| compound | symmetry | system | theory | remark | result |
|---|---|---|---|---|---|
| ZrV2B2 | I4/mmm | (100) surface, 10.2 Å film | mBEEF | - | density of states within about 0.2 eV of the Fermi level 0.675 states/eV per atom |
| orthorhombic LaYPt2(110) slab | Amm2, No. 38 | 10.2-Å-thick slab | HSE06 | - | density of states within about 0.2 eV of the Fermi level 0.652 states/eV per atom |
| monoclinic Hf2Zr2VSe10 | C2/m, No. 12 | two-dimensional structure, 1 monolayer | optB88-vdW | - | density of states within about 0.2 eV of the Fermi level 0.380 states/eV per atom; spin polarisation near the Fermi level 86.47 %; largest spin moment on one atom 1.367 μB |
| orthorhombic CaYIr2Ga(010) slab | Imm2, No. 44 | 8.6-Å-thick slab | r2SCAN+D3(BJ) | doubtful | density of states within about 0.2 eV of the Fermi level 0.469 states/eV per atom |
| orthorhombic Ti2TaAl3 | Cmmm, No. 65 | - | HSE06 | - | density of states within about 0.2 eV of the Fermi level 0.483 states/eV per atom |
| orthorhombic CrCoB(110) slab | Fmmm, No. 69 | 5.3-Å-thick slab | r²SCAN | doubtful | density of states within about 0.2 eV of the Fermi level 0.642 states/eV per atom; spin polarisation near the Fermi level -0.21 % |
| LaYIrGa | Amm2 | (010) surface, 6.2 Å film | r2SCAN+SOC | - | density of states within about 0.2 eV of the Fermi level 0.844 states/eV per atom |
| monoclinic Mn2Fe | C2/c, No. 15 | - | r2SCAN+rVV10 | - | density of states within about 0.2 eV of the Fermi level 1.022 states/eV per atom |
| tetragonal SrLa4Se5(001) slab | I4/mmm, No. 139 | 15.1-Å-thick slab | r²SCAN | - | density of states within about 0.2 eV of the Fermi level 0.422 states/eV per atom |
| RuNi2Cu2 | R-3m | (10-11) surface, 6.6 Å film | r2SCAN+SOC | - | density of states within about 0.2 eV of the Fermi level 1.166 states/eV per atom |
| monoclinic WReS3Se | Cm, No. 8 | two-dimensional structure, 2 layers thick | r2SCAN+D3(BJ) | - | density of states within about 0.2 eV of the Fermi level 0.465 states/eV per atom |
| tetragonal Ru2RhNi2Al5 | P4mm, No. 99 | - | TM | - | density of states within about 0.2 eV of the Fermi level 0.458 states/eV per atom |
| CoPt2Ni4 | - | film, in (100) orientation,, approximately 8 Å thick, indexed in the unit cell of the ordered structure | PBEsol | - | density of states within about 0.2 eV of the Fermi level 1.523 states/eV per atom; spin polarisation near the Fermi level -72.92 %; largest spin moment on one atom 1.935 μB |
| LaYAgZn | F-43m | (110) surface, 10.3 Å film | PBEsol | - | density of states within about 0.2 eV of the Fermi level 1.007 states/eV per atom |
| orthorhombic La3Pt3P2(001) slab | Cmcm, No. 63 | 7.7-Å-thick slab | HSE06 | - | density of states within about 0.2 eV of the Fermi level 0.467 states/eV per atom |
| monoclinic Mo2Rh2Pt5(001) slab | C2/m, No. 12 | 15.6-Å-thick slab | TASK | - | density of states within about 0.2 eV of the Fermi level 0.999 states/eV per atom |
| tetragonal VPd2Au2(110) slab | I4/mmm, No. 139 | 7.8-Å-thick slab | optB88-vdW | - | density of states within about 0.2 eV of the Fermi level 0.728 states/eV per atom |
| Sc4Ag2CuAl | R-3m | (11-20) surface, 9.5 Å film | PBEsol | - | density of states within about 0.2 eV of the Fermi level 0.870 states/eV per atom |
| hexagonal CoNi3(11-20) slab | P-6m2, No. 187 | 4.9-Å-thick slab | HSEsol | doubtful: the cells may be in different spin or electronic states, so their differences needn't come from the stated change | density of states within about 0.2 eV of the Fermi level 0.297 states/eV per atom; spin polarisation near the Fermi level -14.01 %; largest spin moment on one atom 2.152 μB |
| Hf4NiSn | P4/mcc | (101) surface, 8.4 Å film | r²SCAN | - | density of states within about 0.2 eV of the Fermi level 1.045 states/eV per atom |
| hexagonal Fe6Ge2P(10-10) slab | P-62m, No. 189 | 16.4-Å-thick slab | r²SCAN | - | density of states within about 0.2 eV of the Fermi level 0.490 states/eV per atom; spin polarisation near the Fermi level -34.73 %; largest spin moment on one atom 2.880 μB |
| hexagonal Y3NiAl3Ge2(10-10) slab | P-62m, No. 189 | 11.9-Å-thick slab | GAM | - | density of states within about 0.2 eV of the Fermi level 0.406 states/eV per atom |
| La3Au2Ag3 | P-62m | (10-10) surface, 12.9 Å film | HSE06 | doubtful | density of states within about 0.2 eV of the Fermi level 0.721 states/eV per atom |
| AgInSn2 | P4/mmm | (110) surface, 9.3 Å film | r²SCAN | - | density of states within about 0.2 eV of the Fermi level 0.421 states/eV per atom |